Calculated properties

amorphous Ga-Zn oxide (Ga:Zn = 1:5), Zn atom (bonded to 5 O at 1.88 to 2.36 Å), defect-free, quenched sample 4 / r²SCAN (remark: such values missed their lab check; a learned potential made the glass) / quadrupole coupling C_Q of ⁶⁷Zn -39.0 MHz / field-gradient asymmetry η 0.61
amorphous oxide of Ga and Zn in the atomic ratio 1:2, Zn atom (bonded to 3 O; to 4 O without the defect; 1.74 Å from the defect) at an O vacancy (charge 0; the missing O was bonded to 1 Ga and 2 Zn; nearest metals Zn at 1.3 Å, Ga at 1.6 Å, Zn at 1.7 Å, Zn at 3.4 Å and Ga at 3.5 Å) / r²SCAN (remark: such values missed their lab check; a learned potential made the glass) / quadrupole coupling C_Q of ⁶⁷Zn -9.5 MHz / field-gradient asymmetry η 0.36
amorphous In-Ga-Zn-O (In:Ga:Zn = 1:3:2), Zn atom (neighbours O at 2.03 and 2.11 Å; H at 1.58 Å; nearest metal Zn at 2.48 Å; 1.58 Å from the defect) at an O vacancy with one H 2.6 Å away (charge -1; as H on metal; the missing O was bonded to 1 Ga and 3 Zn; the metals nearest to the vacant site are Ga at 1.5 Å, Zn at 1.7 Å, Zn at 1.8 Å, Zn at 3.0 Å and Ga at 3.3 Å) / r²SCAN (remark: such values missed their lab check; a learned potential made the glass; metals trap two of the electrons, and in HSE06 such forms are almost never as stable as charge +1) / quadrupole coupling C_Q of ⁶⁷Zn -24.8 MHz / field-gradient asymmetry η 0.61
amorphous In-Ga-Zn-O (In:Ga:Zn = 2:3:1), Zn atom (bonded to 4 O; 2.56 Å from the defect) at interstitial H (charge -1; as H on metal; nearest metals Ga at 1.9 Å, Ga at 2.0 Å, In at 2.0 Å, Zn at 2.6 Å and In at 3.3 Å) / LAK on r2SCAN geometries (remark: such values missed their lab check; a learned potential made the glass; usually not the lowest form at this charge) / quadrupole coupling C_Q of ⁶⁷Zn 23.6 MHz
amorphous In-Ga-Zn-O (In:Ga:Zn = 2:1:3), Zn atom (bonded to 4 O; 3.66 Å from the defect) at an O vacancy with two H 3.6 and 3.9 Å away (charge +2; as one H on metal and a hydroxyl; the missing O was bonded to 1 In and 3 Zn; the metals nearest to the vacant site are Zn at 1.7 Å, Zn at 2.2 Å, Zn at 2.2 Å, In at 2.5 Å and Zn at 3.0 Å) / HSE06 on r2SCAN geometries (remark: such values missed their lab check; a learned potential made the glass) / quadrupole coupling C_Q of ⁶⁷Zn 29.8 MHz
amorphous oxide of Ga and Zn in the atomic ratio 5:1, Zn atom (bonded to 4 O; 3.44 Å from the defect) at interstitial H (charge -1; as a hydroxyl; nearest metals Ga at 2.4 Å, Ga at 2.5 Å, Ga at 2.5 Å, Ga at 2.7 Å and Ga at 2.9 Å) / LAK on r2SCAN geometries (remark: such values missed their lab check; a learned potential made the glass; metals trap two of the electrons; includes a lasting rearrangement of the glass) / quadrupole coupling C_Q of ⁶⁷Zn 17.6 MHz
amorphous oxide of In and Zn in the atomic ratio 1:3, Zn atom (bonded to 3 O; to 4 O without the defect; 1.53 Å from the defect) at an O vacancy (charge 0; the missing O was bonded to 1 In and 3 Zn; nearest metals Zn at 1.5 Å, Zn at 1.5 Å, In at 2.1 Å, Zn at 2.5 Å and Zn at 3.0 Å) / HSE06 on r2SCAN geometries (remark: such values missed their lab check; a learned potential made the glass; it may ionize in a larger cell; the sign means little, as η is near 1) / quadrupole coupling C_Q of ⁶⁷Zn 13.5 MHz
amorphous InGaZnO4 of low density (5.53 g/cm³), Zn atom (bonded to 4 O; 3.49 Å from the defect) at interstitial H (charge +1; as a hydroxyl; nearest metals Zn at 2.4 Å, Ga at 2.7 Å, Zn at 2.8 Å, Ga at 2.8 Å and Zn at 2.9 Å) / r²SCAN (remark: such values missed their lab check; a learned potential made the glass) / quadrupole coupling C_Q of ⁶⁷Zn 17.9 MHz / field-gradient asymmetry η 0.47
amorphous oxide of In and Zn in the atomic ratio 2:1, Zn atom (bonded to 5 O; 3.87 Å from the defect) at two interstitial H from a split H2 (charge 0; as one H on metal and a hydroxyl; the metals nearest to either H are Zn at 1.6 Å, Zn at 2.4 Å, In at 2.5 Å, Zn at 2.6 Å and In at 2.7 Å) / HSE06 on r2SCAN geometries (remark: such values missed their lab check; a learned potential made the glass) / quadrupole coupling C_Q of ⁶⁷Zn 16.3 MHz
amorphous oxide of In and Zn in the atomic ratio 1:1, Zn atom (neighbours O at 1.92, 1.96 and 1.97 Å; H at 1.64 Å; nearest metal Zn at 2.71 Å; 1.64 Å from the defect) at interstitial H (charge -1; as H on metal; nearest metals Zn at 1.6 Å, In at 1.9 Å, Zn at 2.2 Å, In at 3.2 Å and In at 3.2 Å) / LAK on r2SCAN geometries (remark: such values missed their lab check; a learned potential made the glass; usually not the lowest form at this charge) / quadrupole coupling C_Q of ⁶⁷Zn -10.1 MHz / field-gradient asymmetry η 0.71
amorphous In-Ga-Zn-O (In:Ga:Zn = 1:3:6), Zn atom (bonded to 5 O; 3.64 Å from the defect) at an O vacancy (charge 0; the missing O was bonded to 1 Ga and 3 Zn; nearest metals Zn at 1.7 Å, Zn at 1.7 Å, Zn at 1.9 Å, Ga at 2.1 Å and Ga at 3.3 Å) / HSE06 on r2SCAN geometries (remark: such values missed their lab check; a learned potential made the glass) / quadrupole coupling C_Q of ⁶⁷Zn -31.9 MHz
amorphous oxide of Ga and Zn in the atomic ratio 2:1, Zn atom (bonded to 5 O; 3.81 Å from the defect) at interstitial H (charge +1; as a hydroxyl; nearest metals Ga at 2.4 Å, Zn at 2.5 Å, Ga at 2.5 Å, Ga at 2.6 Å and Zn at 3.3 Å) / HSE06 on r2SCAN geometries (remark: such values missed their lab check; a learned potential made the glass) / quadrupole coupling C_Q of ⁶⁷Zn -24.1 MHz
amorphous In-Ga-Zn oxide (In:Ga:Zn = 2:1:2), Zn atom (bonded to 4 O; 2.34 Å from the defect) at interstitial H (charge -1; as a hydroxyl; nearest metals Zn at 2.3 Å, Zn at 2.4 Å, In at 2.4 Å, Zn at 2.5 Å and Ga at 3.3 Å) / r²SCAN (remark: such values missed their lab check; a learned potential made the glass; it may ionize in a larger cell; metals trap two of the electrons, and in HSE06 such forms are almost never as stable as charge +1) / quadrupole coupling C_Q of ⁶⁷Zn -14.6 MHz / field-gradient asymmetry η 0.81
amorphous oxide of Ga and Zn in the atomic ratio 1:1, Zn atom (bonded to 4 O at 1.88 to 2.20 Å), defect-free, quenched sample 8 / HSE06 on r2SCAN geometries (remark: such values missed their lab check; a learned potential made the glass) / quadrupole coupling C_Q of ⁶⁷Zn 31.6 MHz
amorphous oxide of In and Zn in the atomic ratio 1:2, Zn atom (bonded to 4 O; 3.10 Å from the defect) at an O vacancy (charge +2; the missing O was bonded to 2 In and 2 Zn; nearest metals Zn at 2.2 Å, In at 2.5 Å, In at 2.6 Å, Zn at 2.7 Å and Zn at 3.1 Å) / LAK on r2SCAN geometries (remark: such values missed their lab check; a learned potential made the glass; the sign means little, as η is near 1) / quadrupole coupling C_Q of ⁶⁷Zn 17.1 MHz
amorphous In-Zn oxide (In:Zn = 1:5), Zn atom (bonded to 4 O and 1 H; to 4 O without the defect; 2.12 Å from the defect) at an O vacancy with one H 2.7 Å away (charge -1; as H on metal; the missing O was bonded to 4 Zn; the metals nearest to the vacant site are Zn at 1.6 Å, Zn at 1.7 Å, Zn at 1.7 Å, Zn at 2.8 Å and Zn at 3.1 Å) / LAK on r2SCAN geometries (remark: such values missed their lab check; a learned potential made the glass; metals trap two of the electrons, and in HSE06 such forms are almost never as stable as charge +1) / quadrupole coupling C_Q of ⁶⁷Zn 29.4 MHz